1. unsupported 6-cation-layer HfO$_{2}$ ($\bar{1}$11) slab cleaved from the monoclinic P21/c phase, bare, doped with 1 Ti for Hf per 44 Å² cell, dopants in the second cation layer: r2SCAN+rVV10 (remark: this method missed its lab check) E$_{seg}$ (vs. middle of the film, negative = favorable) 0.008 eV per Ti
2. a free-standing (100) film of 6 cation layers cut from polar orthorhombic (Pca21) ZrO2, polar axis c, 1×2 cell, bare, doped with 1 Ti for Zr per 51 Å² cell, dopants in the outermost cation layer: r2SCAN on r2SCAN+rVV10 geometries (remark: the same calculation in r2SCAN+rVV10 missed its lab check; includes the doped film's leaving its phase with the dopants in the middle) E$_{seg}$ (vs. middle of the film, negative = favorable) -0.256 eV per Ti
3. unsupported 6-cation-layer Hf$_{0.5}$Zr$_{0.5}$O$_{2}$ ($\bar{1}$11) slab cleaved from the monoclinic P21/c phase, Hf and Zr in alternate planes, bare, doped with 1 Ti for Hf per 44 Å² cell, dopants in the second cation layer: r2SCAN on r2SCAN+rVV10 geometries (remark: the same calculation in r2SCAN+rVV10 missed its lab check) E$_{seg}$ (vs. middle of the film, negative = favorable) 0.021 eV per Ti